Computed values

We ran B3LYP-D4/C-PCM with no outer waters on [V(C2H5O7P2)(OH)(H2O)3]⁻ in aqueous solution (octahedral, triplet, ligand bound by 2 phosphoryl O, protonated at alcohol O and phosphoryl O; ligand, in any protonation state: 1-hydroxyethane-1,1-diphosphonate) and found that its shortest V–phosphoryl O bond distance is 1.943 Å, its longest V–O(phosphoryl) distance is 2.073 Å, its bond length R(V–OH) is 1.860 Å, its distance from V to the nearest coordinated water oxygen is 2.106 Å and its longest V–O(aqua) distance is 2.146 Å.